When the aqueous cleavage of the Zn-O bond of Zn(OH)(H2O)2-OGa(OH)2(H2O) (a cluster model of an oxide of In, Ga, Zn or Sn, such as IGZO or ITO) by HF2⁻ (3 further explicit waters, etchant at 1 mol/L, a path on which the metal first binds the new group) is calculated with LC-ωPBE-D3(BJ)/SMD//B3LYP-D4 (remark: this method missed its lab check; includes the metal's uptake of water; the metal may hold too few waters; forms with a further bridge, which can be much lower, were left out), the free energy of the pre-reaction complex with respect to the isolated reactants at 25 °C is -6.9 kJ/mol, the ΔG‡(TS1) vs. separated reactants (Zn–F formation, 25 °C) is 7.0 kJ/mol, the relative free energy ΔG of IM1 at 25 °C (bond still intact, new ligand other than water at the metal centre, separated reactants taken as zero) is -14.8 kJ/mol, the relative free energy of TS2 at 25 °C (Zn-F bond formation, separated reactants taken as zero) is 3.7 kJ/mol, the ΔG(separated reactants → Int2) at 25 °C, with the bond still intact and a new ligand other than water on the metal is -13.2 kJ/mol and the relative Gibbs energy of TS3 (Zn-O scission, 25 °C, separated reactants = 0) is 2.8 kJ/mol. We ran r2SCAN-D4/SMD//B3LYP-D4 on the aqueous cleavage of the Sn-O bond of Sn(OH)3-OGa(OH)2(H2O) (a cluster model of an oxide of In, Ga, Zn or Sn, such as IGZO or ITO) by F⁻ (3 further explicit waters, etchant at 1 mol/L, a path on which the metal first binds the new group) (remark: this method missed its lab check; includes the metal's uptake of water; the metal may hold too few waters; forms with a further bridge, which can be much lower, were left out) and found that its free energy of the pre-reaction complex with respect to the isolated reactants at 25 °C is -77.1 kJ/mol, its free energy of TS1 (Sn–F formation with H transfer) relative to the isolated reactants at 25 °C is -42.5 kJ/mol, its G(intermediate) − G(separated reactants) at 25 °C (bond intact, new non-aqua ligand on the metal) is -95.7 kJ/mol, its Gibbs energy of the Sn–O cleavage transition state (TS2) at 25 °C measured from the reactants at infinite separation is -49.0 kJ/mol and its ΔG_PC relative to isolated reactants (T = 25 °C) is -81.9 kJ/mol. When the Si(SiH3)2(OH)-GeH3 + HO2⁻ reaction in aqueous solution (Si–Ge bond oxidation, SiGe cluster model) (3 further explicit waters, etchant at 1 mol/L, multistep oxidation) is calculated with LC-ωPBE-D3(BJ)/SMD//B3LYP-D4 (remark: this method missed its lab check), the free energy of the pre-reaction complex with respect to the isolated reactants at 25 °C is 24.7 kJ/mol, the Gibbs energy of the addition intermediate at 25 °C measured from the isolated reactants is 12.0 kJ/mol, the Gibbs free energy change from the free reactants to the second transition state (Ge–O bond forms as the Si–Ge and O–O bonds break and hydrogen is transferred) at 25 °C is 44.6 kJ/mol and the ΔG_PC relative to isolated reactants (T = 25 °C) is -437.5 kJ/mol. When the Si–F cleavage reaction of Si(OH)2F-F with OH⁻ in water (3 further explicit waters, etchant at 1 mol/L, associative path) is calculated with LC-ωPBE-D3(BJ)/SMD//B3LYP-D4 (remark: this method missed its lab check), the free energy of the pre-reaction complex with respect to the isolated reactants at 25 °C is -31.1 kJ/mol, the free energy of TS1 (Si–O formation with H transfer) relative to the isolated reactants at 25 °C is 24.5 kJ/mol, the Gibbs energy of the addition intermediate at 25 °C measured from the isolated reactants is -52.1 kJ/mol, the Gibbs energy of the Si–F cleavage transition state (TS2) at 25 °C measured from the reactants at infinite separation is -30.2 kJ/mol and the ΔG_PC relative to isolated reactants (T = 25 °C) is -51.4 kJ/mol. When the aqueous-phase reaction of OH⁻ with Ge(GeH3)2F-GeH3 (Ge cluster model) that breaks the Ge-Ge bond (3 further explicit waters, etchant at 1 mol/L) is calculated with PBE0-D3(BJ)/SMD//B3LYP-D4 (remark: this method missed its lab check), the free energy of the pre-reaction complex with respect to the isolated reactants at 25 °C is 29.1 kJ/mol and the ΔG_PC relative to isolated reactants (T = 25 °C) is 23.1 kJ/mol. When the aqueous cleavage of the Al-O bond of [Al(OH)3-OSi(OH)3]⁻ (a cluster model of a silicate of Al) by HCl (3 further explicit waters, etchant at 1 mol/L, its parts already together, a path on which the metal first binds the new group) is calculated with ωB97M-V/C-PCM//B3LYP-D4 (remark: this method missed its lab check; includes the metal's uptake of water; the metal may hold too few waters; forms with a further bridge, which can be much lower, were left out), the free energy of the pre-reaction complex with respect to the isolated reactants at 25 °C is -48.2 kJ/mol, the free energy of TS1 (Al–Cl formation with H transfer) relative to the isolated reactants at 25 °C is -3.0 kJ/mol, the G(intermediate) − G(separated reactants) at 25 °C (bond intact, new non-aqua ligand on the metal) is -17.1 kJ/mol, the Gibbs energy of the Al–O cleavage transition state (TS2) at 25 °C measured from the reactants at infinite separation is -2.5 kJ/mol and the ΔG_PC relative to isolated reactants (T = 25 °C) is -12.5 kJ/mol. When the aqueous-phase reaction of OH⁻ with Ge(GeH3)3-GeH3 (Ge cluster model) that breaks the Ge-Ge bond (3 further explicit waters, etchant at 1 mol/L, direct path with no adduct) is calculated with ωB97M-V/SMD//B3LYP-D4 (remark: this method missed its lab check), the free energy of the pre-reaction complex with respect to the isolated reactants at 25 °C is 28.0 kJ/mol, the G(TS1) − G(separated reactants) for Ge–O formation, Ge–Ge cleavage and H transfer at 25 °C is 95.4 kJ/mol, the relative free energy of the post-cleavage intermediate carrying a new group on its center (25 °C, sum of isolated reactants set to zero) is 92.8 kJ/mol, the ΔG(separated reactants → TS2) at 25 °C (H transfer) is 121.6 kJ/mol and the ΔG_PC relative to isolated reactants (T = 25 °C) is 45.6 kJ/mol. We ran PBE0-D3(BJ)/SMD//B3LYP-D4 on acid hydrolysis of the Si–N bond in the silicon nitride cluster model Si(NH2)F2-N(SiH3)2 by H3O⁺ in aqueous solution (3 further explicit waters, etchant at 1 mol/L, associative path) (remark: this method missed its lab check) and found that its free energy of the pre-reaction complex with respect to the isolated reactants at 25 °C is 22.4 kJ/mol, its ΔG‡(TS1) vs. separated reactants (Si–O formation, 25 °C) is 37.4 kJ/mol, its G_rel of the 1st intermediate (adduct, T = 25 °C, referenced to separated reactants) is -2.1 kJ/mol, its G_rel of intermediate 2 (adduct, 25 °C, reference: reactants at infinite separation) is -2.3 kJ/mol, its G(TS3, H transfer) − G(isolated reactants) at 25 °C is 13.1 kJ/mol and its Int3 adduct free energy vs. free reactants (25 °C) is -5.5 kJ/mol. We ran ωB97M-V/C-PCM//B3LYP-D4 on the reaction of HF(aq) with the low-k SiOCH model cluster SiF3-CH3 that cleaves the Si–C bond (3 further explicit waters, etchant at 1 mol/L, associative path) (remark: this method missed its lab check) and found that its free energy of the pre-reaction complex with respect to the isolated reactants at 25 °C is 36.8 kJ/mol, its ΔG(separated reactants → TS1) for Si-F formation with 2 H transfers at 25 °C is 53.4 kJ/mol, its Gibbs energy of the addition intermediate at 25 °C measured from the isolated reactants is 39.8 kJ/mol, its Gibbs energy of the second transition state relative to the separated reactants (Si-O forms, Si-C breaks and 2 H transfers, 25 °C) is 149.0 kJ/mol and its ΔG_PC relative to isolated reactants (T = 25 °C) is -56.4 kJ/mol. When the aqueous cleavage of the Ga-P bond of Ga(OH)2(H2O)-PH2 (a cluster model of GaP) by acid hydrolysis with H3O⁺ (4 further explicit waters, etchant at 1 mol/L, hydrolysis) is calculated with PBE0-D3(BJ)/SMD//B3LYP-D4 (remark: this method missed its lab check; includes the metal's uptake of water; the metal may hold too few waters), the free energy of the pre-reaction complex with respect to the isolated reactants at 25 °C is -29.1 kJ/mol, the G_rel of the first TS (H transfer) at 25 °C, referenced to the free reactants is 27.9 kJ/mol, the Gibbs free energy of the intermediate (bond intact, no new ligand other than water on the metal) relative to the separated reactants at 25 °C is -5.0 kJ/mol and the ΔG_PC relative to isolated reactants (T = 25 °C) is -20.3 kJ/mol. We ran PBE0-D3(BJ)/SMD//B3LYP-D4 on aqueous silicon–silicon bond oxidation in the Si(SiH3)2F–SiH3 cluster model of Si with peracetic acid as the oxidizer (3 further explicit waters, etchant at 1 mol/L, multistep oxidation) (remark: this method missed its lab check) and found that its free energy of the pre-reaction complex with respect to the isolated reactants at 25 °C is 28.0 kJ/mol, its Gibbs energy of the addition intermediate at 25 °C measured from the isolated reactants is 47.0 kJ/mol, its Gibbs free energy change from the free reactants to the second transition state (Si–O bond forms as the Si–Si and O–O bonds break, with 2 hydrogen transfers) at 25 °C is 68.9 kJ/mol and its ΔG_PC relative to isolated reactants (T = 25 °C) is -470.9 kJ/mol. We ran ωB97M-V/SMD//B3LYP-D4 on HF-induced Si–H bond breaking in the silicon model cluster Si(SiH3)3–H in water (3 further explicit waters, etchant at 1 mol/L, direct path with no adduct) (remark: this method missed its lab check) and found that its free energy of the pre-reaction complex with respect to the isolated reactants at 25 °C is 31.5 kJ/mol, its G(TS) − ΣG(isolated reactants) at 25 °C for Si–F formation and Si–H scission with transfer of 4 H is 106.3 kJ/mol and its ΔG_PC relative to isolated reactants (T = 25 °C) is -22.6 kJ/mol.